First-principles data

Q: What does DFT-PBEsol give for the band of the O-H stretch of OH bonded to two Zn (the higher in wavenumber of 2 such; one mode per cell) on amorphous InGaZnO4 with a surface OH density of 6.9 nm⁻² (cell area 1.2 nm²) (remark: such values missed their lab check in r2SCAN+rVV10; one small patch, and a learned potential made the glass)?
A: The harmonic frequency is 3713 cm-1.

Q: What does transition-state theory on rev-vdW-DF2//r²SCAN+rVV10 give for (1,3-cyclohexadiene)(p-cymene)ruthenium adsorbed on a full inhibitor layer of bis(dimethylamino)dimethylsilane (bound by SiMe2(NMe2)2 + H* → SiC4H12N* + C2H7N; 2.1 per nm²), less one molecule per cell, on amorphous SiO2 with 4.1 OH per nm² (1.45 nm² cell, gas at 10 Pa) (remark: not checked against measurements; one patch of a glass that a learned potential made; the reference layer relaxed to a lower form; the slab has a lower form; with estimated vibrations)?
A: The log10 θeq of the intact molecule at 250 °C, neglecting reactions is -7.7.